First-principles data

low-density a-InGaZnO₄ model with ρ = 5.53 g·cm⁻³, Zn atom (bonded to 4 O; to 5 O without the defect; 3.73 Å from the defect) at an O vacancy holding one H (charge -1; as H on metal; the missing O was bonded to 4 In; nearest metals In at 1.9 Å, In at 2.0 Å, In at 2.5 Å, In at 2.7 Å and Ga at 3.6 Å) by LAK on r²SCAN geometries (remark: such values missed their lab check; a learned potential made the glass; metals trap two of the electrons, and in HSE06 such forms are almost never as stable as charge +1; includes a lasting rearrangement of the glass) → quadrupole coupling C_Q of ⁶⁷Zn 13.2 MHz